Simulation summary

compound, case, method, remark, thermochemical threshold energy at 0 K [eV]
gas-phase dissociative ionization e⁻ + AlMe2(OH2) → AlMe2 + H2O⁺ + 2 e⁻, -, CCSD(T)//ωB97X-D3(BJ), not checked against measurements, 13.07
gas-phase ion-pair formation e⁻ + BMe2Et → BMeEt⁺ + CH3⁻ + e⁻, -, ωB97M-V//ωB97X-D3(BJ), not checked against measurements, 10.22
gas-phase dissociative ionization e⁻ + InMe(tBu) → In(tBu) + CH3⁺ + 2 e⁻, -, ωB97M-V//ωB97X-D3(BJ), not checked against measurements, 10.94
dipolar dissociation (DD) channel e⁻ + NbF4(NCO) → F⁻ + [NbF3(NCO)]⁺ + e⁻ (gas phase), -, B2GP-PLYP-D3(BJ)//ωB97X-D3(BJ), not checked against measurements, 9.50
gas-phase electron-impact dissociative ionization Rh(N2) + e⁻ → Rh⁺ + N2 + 2e⁻, -, PBE0-D3(BJ)//ωB97X-D3(BJ), not checked against measurements; an atom's spin-orbit lowering may be too small, 8.40
the gas-phase dissociative electron attachment e⁻ + Mg(O2CH)2 → Mg(O2CH) + O2CH⁻, -, PBE0-D3(BJ)//ωB97X-D3(BJ), not checked against measurements, 2.02
gas-phase dissociative ionization e⁻ + PMe2(iPr) → PMe2 + iPr⁺ + 2 e⁻, -, ωB97M-V//ωB97X-D3(BJ), not checked against measurements, 10.17
gas-phase dissociative attachment (e + SnH2(NH2) → NH2 + SnH2⁻), -, B2GP-PLYP-D3(BJ)//ωB97X-D3(BJ), not checked against measurements, 0.94
"e + RhF2(NH2) → F + RhF(NH2)+ + 2e (dissociative ionization, gas phase)", -, ωB97M-V//ωB97X-D3(BJ), not checked against measurements; a ground state's spin is unsure, 12.57
process CHClBrI(g) + e⁻ → CHClI(g) + Br⁺(g) + 2e⁻, -, r²SCAN-D4//ωB97X-D3(BJ), -, 14.16
dissociative attachment process e + SO2 → O + SO⁻ in the gas phase, -, PBE0-D3(BJ)//ωB97X-D3(BJ), not checked against measurements, 4.25
gas-phase dissociative attachment (e + IrH(CO)3 → CO + IrH(CO)2⁻), -, B2GP-PLYP-D3(BJ)//ωB97X-D3(BJ), not checked against measurements, 0.28
the gas-phase dissociative electron attachment e⁻ + SiCl3(NH3) → SiCl2(NH3)⁻ (as loosely held pieces) + Cl, -, B2GP-PLYP-D3(BJ)//ωB97X-D3(BJ), not checked against measurements, 1.72
gas-phase ion-pair formation e⁻ + MoCl(NCMe)2 → MoCl(NCMe)⁻ + MeCN⁺ + e⁻, NCMe: acetonitrile, B2GP-PLYP-D3(BJ)//ωB97X-D3(BJ), not checked against measurements, 11.78
dissociative electron attachment to gas-phase YCl2(NCO) yielding Cl⁻ and YCl(NCO), -, r²SCAN-D4//ωB97X-D3(BJ), not checked against measurements, 1.74
dissociative electron ionisation of isolated CH2SiH3 to SiH3CH⁺ + H + 2e⁻ (cation rearranged), parent molecule: silylmethyl radical, CCSD(T)//ωB97X-D3(BJ), not checked against measurements, 11.12